DFT results

When the reaction MoCl3* → MoCl2* + Cl* (further dissociation; following MoCl5 → MoCl4* + Cl* and then MoCl4* → MoCl3* + Cl*; the grafted Mo is bonded to three Mo of the surface) on bare Mo(110) (1.12 nm² cell) is calculated with r²SCAN+rVV10, the TS bond length of the Mo–Cl bond that is cleaved is 2.81 Å and the lower bound on the imaginary mode frequency at the first-order saddle point is 58 cm-1.
When the reaction MoO2Cl2 → MoO2Cl* + Cl* on bare cubic TaN(100), distorted (1.54 nm² cell) is calculated with r²SCAN+rVV10 (remark: a structure isn't fully relaxed; the ideal slab's distortion is peculiar to this cell; the saddle may be that of another motion), the dTS(Mo–Cl) of the bond cleaved in the reaction is 3.96 Å, the minimum possible magnitude of the transition state's imaginary frequency is 66 cm-1 and the ΔZPE‡ relative to the separated reactants is 0.04 eV.
When the reaction MoCl5 → MoCl4* + Cl* on bare tungsten(110) (A = 1.13 nm² per cell) is calculated with r²SCAN+rVV10, the dTS(Mo–Cl) of the bond cleaved in the reaction is 2.69 Å, the minimum possible magnitude of the transition state's imaginary frequency is 71 cm-1 and the ΔZPE‡ relative to the separated reactants is 0.00 eV.
When the reaction MoO2Cl2 → MoO2Cl* + Cl* on bare copper(111) (A = 0.88 nm² per cell) is calculated with r²SCAN+rVV10, the dTS(Mo–Cl) of the bond cleaved in the reaction is 3.19 Å, the minimum possible magnitude of the transition state's imaginary frequency is 89 cm-1 and the ΔZPE‡ relative to the separated reactants is -0.01 eV.